Calculated properties

Al-for-Si substitution in the near-interface region of SiO$_2$ on polar-oriented 4H-SiC, distance from interface 1 0.6 Å, within 4H-SiC, (0001) Si-face in contact with SiO$_2$ by HISS (remark: one site in one model; the same calculation in HSE06 missed its lab check) → 0/-1 CTL referenced to the 4H-SiC VBM 0.43 eV